First-principles data

Compound & Case & Functional & Remark & Absolute value of C_Q(¹¹⁵In), averaged over the 3 sites with 6-fold oxygen coordination [MHz] \\
\hline
amorphous InGaZnO4 (cooled at 3 K/ps) & metal atom (of those within 4 Å) whose 1s level changes most at an O vacancy (charge +2) & HSE06 on r2SCAN geometries & such values missed their lab check, which had only other elements; a learned potential made the glass; some sites include a lasting rearrangement of the glass & 241 \\